* NbO4W (Cmmm, orthorhombic), +0.8% biaxial strain in the (001) plane: AM05 volume 11.5 Å³/atom
* GeNbO8Zr2 (P-4m2, tetragonal): PBEsol (remark: doubtful) density of states within about 0.4 eV of the Fermi energy 0.211 states/eV per atom